r²SCAN gives a C_O-Sn_Ga pair in monoclinic gallium oxide (defect charge +1, 3-fold O site (O–Ga 1.84–1.94 Å) and 6-fold Ga site (Ga–O 1.94–2.07 Å)) (remark: such values missed their lab check, which had only other elements) a mean initial-state Ga 2p binding energy shift of 2 atoms at 2.5 Å from the defect centre, relative to the pristine crystal of 0.11 eV, a mean initial-state Ga 2p binding energy shift of 2 atoms at 3.0 Å from the defect centre, relative to the pristine crystal of 0.89 eV, an initial-state Ga 2p core-level binding energy shift relative to the pristine crystal for an atom 3.3 Å from the defect center of 0.34 eV and an initial-state Ga 2p core-level binding energy shift relative to the pristine crystal for an atom 4.0 Å from the defect center of 0.60 eV.